Compound; Symmetry; Method; Remark; Magnetic moment [μB/atom]
Ta₅O₁₁; P-4m2; r2SCAN+rVV10; -; 0.00
Rh₃Pd₃AsTe₂; P-62m; PBE; -; 0.00
ThPd₂Be₂; I4/mmm; PBEsol; -; 0.00
thallium(III) chloride (TlCl₃); C2/m; r2SCAN+rVV10; -; 0.00
Ti₂CCl₂ MXene; -; r2SCAN+rVV10; -; 0.00
NaCeNi₂P₂; P-3m1; r²SCAN; -; 0.00
SrPdP; P-6m2; PBEsol; -; 0.00
TiGeO₄; I-4; r²SCAN; -; 0.00
BaSbSe₂I; Pnma; r2SCAN+rVV10; -; 0.00
ThReBN; P4/nmm; r²SCAN; the magnetic order is undecided; 0.10
KNi3Sn5; P6/mmm; r²SCAN; -; 0.00
trinickel boride (Ni₃B); Pnma; r²SCAN; -; 0.00
EuCl2; Pnma; r2SCAN+rVV10; -; 2.33
tantalum nitride (TaN); I4₁md; r²SCAN; -; 0.00
NeTe2; Pmmm; optB86b-vdW; -; 0.00
RaMoO₄; I4₁/amd; r²SCAN; -; 0.00